Calculated properties

| Crystal | System | Functional | Remark | Result |
|---|---|---|---|---|
| methylated amorphous SiO2 (a model of SiOCH), with 2.8 Si-CH3 and 1.4 OH per nm² | bis(ethylcyclopentadienyl)ruthenium adsorbed on a full inhibitor layer of (tert-butyl)(dimethylamino)dimethylsilane (bound by SiMe2(tBu)(NMe2) + H* → SiC6H15* + C2H7N; 0.7 per nm²), 1.45 nm² cell | rev-vdW-DF2//r2SCAN+rVV10 | not checked against measurements; one patch of a glass that a learned potential made; the slab may have a lower form | molecular adsorption energy, E(surface + molecule) − E(surface) − E(molecule) -0.75 eV |
| amorphous InGaZnO<sub>4</sub> | O atom (bonded to 2 In, 1 Ga and 1 Zn; 3.89 Å from the defect) at interstitial H (charge -1; as a hydroxyl; nearest metals Ga at 2.3 Å, In at 2.4 Å, Ga at 2.4 Å, Ga at 2.6 Å and In at 3.0 Å) | HSE06 on r2SCAN geometries | such values missed their lab check; a learned potential made the glass; metals trap two of the electrons, and in HSE06 such forms are almost never as stable as charge +1; includes a lasting rearrangement of the glass | nuclear quadrupole coupling constant C_Q of ¹⁷O 2.81 MHz |
| isolated Cl⁰–Ar⁰ atom pair | lowest-energy electronic solution found, head-on encounter, energy as E<sub>CM</sub> | scalar-relativistic PBE0 | not checked against measurements | distance of closest approach at 1 eV 2.177 Å; distance of closest approach at 3 eV 1.903 Å; distance of closest approach at 10 eV 1.571 Å; distance of closest approach at 30 eV 1.251 Å; distance of closest approach at 100 eV 0.966 Å; distance of closest approach at 300 eV 0.700 Å |
| butanal adsorbed on Ru(0001), with a full layer of H in fcc hollows | coverage 0.99 per nm², intact | r2SCAN+rVV10 | at best metastable, as a reacted form is lower in r2SCAN+rVV10 | E<sub>def</sub>,surf 0.00 eV; ΔE<sub>def</sub> of the adsorbate 0.00 eV; ΔE<sub>int</sub> of the deformed adsorbate and slab -0.49 eV; E<sub>c</sub>^nl contribution to E<sub>ads</sub> -0.36 eV |
| otherwise clean GaAs(001)-c(4×4)α | reaction PH3(g) + CH3* → PH2* + CH4(g) (exchange with a surface group; the molecule's H atom bonds to the surface group's C atom, and the rest of the molecule stays on the surface) at a surface Ga atom, a neighbouring As bears H, the dimer is the middle one of its block, 1.28 nm² cell | RPBE//r2SCAN+rVV10 | not checked against measurements | E<sub>ads</sub> before reaction (negative = bound) -0.15 eV; energy change on going from the separated reactants to the separated products 0.11 eV; energy of reaction from isolated reactants to adsorbed products, before any product desorbs 0.21 eV; product desorption energy -0.11 eV |
| diamond-cubic Ge | Te substitutional | HSE06 | an unsure finite-size correction; this method missed its lab check on levels | luminescence band width at 300 K for capture of a hole by the defect with charge +1 0.21 eV |
| amorphous mixed oxide of indium, gallium and zinc in the atomic proportions 1:3:6 | Ga atom (bonded to 4 O; 2.29 Å from the defect) at interstitial H (charge -1; as a hydroxyl; nearest metals Ga at 2.3 Å, Zn at 2.4 Å, Zn at 2.7 Å, Zn at 2.8 Å and In at 3.0 Å) | r2SCAN | not checked against measurements; a learned potential made the glass; metals trap two of the electrons, and in HSE06 such forms are almost never as stable as charge +1; without the cell's charged background, about 0.2 eV higher per unit of positive charge; with the core hole its sign may differ | Ga 1s binding energy shift in the initial-state approximation, relative to the Ga mean in the pristine film 0.34 eV; initial-state contribution to the Ga 1s binding energy shift, referenced to the same atom with no defect present 0.72 eV |
| amorphous In-Ga-Zn oxide (In:Ga:Zn = 3:1:1) | Zn atom (bonded to 4 O; 2.74 Å from the defect) at an O vacancy (charge +2; the missing O was bonded to 1 In and 3 Zn; nearest metals Zn at 2.2 Å, Zn at 2.6 Å, In at 2.7 Å, Zn at 2.7 Å and Zn at 3.3 Å) | HSE06 on r2SCAN geometries | such values missed their lab check; a learned potential made the glass | ⁶⁷Zn NQCC (C_Q) 25.9 MHz |
| reaction SF<sub>3</sub>Br(g) → SF<sub>2</sub>Br(g) + F(g) | - | ωB97M-V//ωB97X-D3(BJ) | not checked against measurements | BDE at 0 K 3.75 eV |
| Si<sub>0.25</sub>Ge<sub>0.75</sub>(001)-2×1:H (termination intact outside the reaction site) | band of the umbrella of SiH3 bonded to Si (2 modes per cell) at the reacting site after the step Si2H6(g) → SiH3* + SiH3* (at the two atoms of one dimer (bare Si and bare Si)), lateral cell size 2.5 nm² | PBEsol | not checked against measurements; the product may have lower forms | IR intensity per cell with the field normal to the surface 170 km/mol |
| cyclo[CCHCHCHCHCH]* ⟶ CHCHCHCHCHC* on TiN(100) with mixed N/Ti termination | - | harmonic transition-state theory on rev-vdW-DF2 | this method missed its lab check on barriers | log10 of the forward rate constant in s⁻¹ at 200 °C -10.3; log10 of the forward rate constant in s⁻¹ at 300 °C -6.4; log10 of the forward rate constant in s⁻¹ at 400 °C -3.7; log10(k_−1/s⁻¹), reverse step, T = 300 °C 10.5 |
| Si(110) with a chemisorbed hydrogen overlayer | band of the bend of SiH bonded to Ge and two Si (4 modes per cell) at the reacting site before the step H* + H* → H2(g) (at two bonded surface atoms (Si-H and Ge-H)), lateral cell size 1.3 nm² | rev-vdW-DF2 | not checked against measurements | IR intensity per cell with the field normal to the surface 1.6 km/mol |